1. Nb3MoIr6Co6 (Imm2): r2SCAN DOS within ~0.4 eV of EF 0.765 states/eV per atom, spin polarisation in the vicinity of the Fermi level -31.81 %, largest on-site spin moment 1.394 μB, enthalpy of mixing ΔH_mix from the P-6m2 end members Mo2Ir3Co3 and Nb2Ir3Co3 4.238 meV atom⁻¹
2. La3CdO4 (Pm-3m), P atom occupying an O lattice site (P_O) (next to 6 La), doped with 6.25% phosphorus: r2SCAN DOS within ~0.4 eV of EF 0.364 states/eV per atom
3. Ni10Ag2ZnSb3 (Pmm2), close pair: r2SCAN DOS within ~0.4 eV of EF 0.753 states/eV per atom, defect pairing energy (negative when pairing is favourable) -0.833 eV
4. WMoSiGe3 (Amm2), As substituting for Ge (next to 2 Ge, 3 Mo, 3 Si and 2 W), 1 in 18: r2SCAN+SOC DOS within ~0.4 eV of EF 0.194 states/eV per atom
5. Sr3NbTi2O9 (Cmmm): PBEsol DOS within ~0.4 eV of EF 0.181 states/eV per atom
6. Ru2B3 (P63/mmc), Bi atom occupying a Ru lattice site (Bi_Ru), 1 of 16 replaced: PBEsol DOS within ~0.4 eV of EF 0.304 states/eV per atom
7. MgAu4CuAl2 (R-3m), neutral O interstitial (O_i), supercell of 32 atoms: PBEsol DOS within ~0.4 eV of EF 0.268 states/eV per atom
8. Au2Al (I41/amd): MS-B86bl DOS within ~0.4 eV of EF 0.301 states/eV per atom
9. Zr3MoAl2N2 (P3m1), Bi substituting for Zr (site 1 of 3), 1 in 12: SOGGA11 DOS within ~0.4 eV of EF 0.435 states/eV per atom
10. BaNi3P2 (C2/m): WC DOS within ~0.4 eV of EF 0.674 states/eV per atom
11. Y4CNSe2 (P2/m), neutral missing N atom (v_N), supercell of 32 atoms: PBEsol DOS within ~0.4 eV of EF 0.285 states/eV per atom
12. L12 trinickel silicide: PBEsol DOS within ~0.4 eV of EF 0.628 states/eV per atom
13. AgSO4 (silver(II) sulphate) (I-4): HSE12s DOS within ~0.4 eV of EF 0.378 states/eV per atom
14. Co2Rh3PtNi2 (Cm): HSE06 DOS within ~0.4 eV of EF 0.410 states/eV per atom, spin polarisation in the vicinity of the Fermi level -42.51 %, largest on-site spin moment 2.346 μB
15. TaW2Ga4 (C2/m): r2SCAN DOS within ~0.4 eV of EF 0.435 states/eV per atom
16. Ir3Co4 (I4/mmm): PBEsol (remark: doubtful: it relaxed to a cell whose proportions differ from the given one's by over 8%) DOS within ~0.4 eV of EF 1.294 states/eV per atom, spin polarisation in the vicinity of the Fermi level -14.85 %, largest on-site spin moment 1.502 μB
17. Nb5Si3 (pentaniobium trisilicide) (Fmmm), Cr atom occupying a Nb lattice site (Cr_Nb) (4-fold site), 1 of 20 replaced: HSE06 DOS within ~0.4 eV of EF 0.309 states/eV per atom, spin polarisation in the vicinity of the Fermi level 7.75 %, total magnetic moment per cell 2.026 μB, largest on-site spin moment 2.956 μB
18. Zr2TaWC4 (P2/m), neutral C vacancy (next to 1 Ta, 2 W and 3 Zr), 32-atom cell: HISS DOS within ~0.4 eV of EF 0.194 states/eV per atom
19. TaW3S5Se3 (P1), As substituting for Se (site 3 of 3), 1 in 6: rev-vdW-DF2 DOS within ~0.4 eV of EF 0.411 states/eV per atom
20. TaSi2 (tantalum disilicide) (P3212), neutral C interstitial (C_i), supercell of 27 atoms: PBEsol DOS within ~0.4 eV of EF 0.292 states/eV per atom
21. Y4GaTeSe2 (P2/m): r2SCAN DOS within ~0.4 eV of EF 0.351 states/eV per atom
22. Chevrel-phase LaMo6Se8: BEEF-vdW DOS within ~0.4 eV of EF 0.350 states/eV per atom
23. YNi2Al2 (I4/mmm), neutral Al interstitial (Al_i), supercell of 30 atoms: MS-PBEl DOS within ~0.4 eV of EF 0.637 states/eV per atom
24. Ag15In4Sn (P4/mmm): r2SCAN+rVV10 DOS within ~0.4 eV of EF 0.286 states/eV per atom
25. WMoC (P-3m1), neutral Mo on the W site (Mo_W), supercell of 24 atoms: r2SCAN DOS within ~0.4 eV of EF 0.476 states/eV per atom
26. PdAuSn4 (P4/mmm), In atom occupying a Sn lattice site (In_Sn), 1 of 16 replaced: PBEsol DOS within ~0.4 eV of EF 0.419 states/eV per atom
27. Co6NiPd (Pmm2): PBEsol DOS within ~0.4 eV of EF 1.005 states/eV per atom, spin polarisation in the vicinity of the Fermi level -56.54 %, largest on-site spin moment 1.706 μB, enthalpy of mixing ΔH_mix from the P-6m2 end members Co3Ni and Co3Pd 0.752 meV atom⁻¹
28. ScPd2Ni (P4/mmm), neutral missing Pd atom (v_Pd), supercell of 32 atoms: r2SCAN DOS within ~0.4 eV of EF 0.660 states/eV per atom, spin polarisation in the vicinity of the Fermi level -41.84 %, total magnetic moment per cell 2.614 μB, largest on-site spin moment 0.448 μB
29. Ni3AuInBi (P3m1): HISS DOS within ~0.4 eV of EF 0.318 states/eV per atom
30. In5Sn2 (C2/m), neutral H interstitial, 28-atom cell: HSE03 DOS within ~0.4 eV of EF 0.428 states/eV per atom
31. La6As2SbBi3 (P-1), P atom occupying a Bi lattice site (P_Bi) (site 2 of 2), 1 of 9 replaced: vdW-DF2 DOS within ~0.4 eV of EF 0.187 states/eV per atom
32. SrTcO3 (Imma), neutral O vacancy (5-fold site), 30-atom cell: HSE06 DOS within ~0.4 eV of EF 0.339 states/eV per atom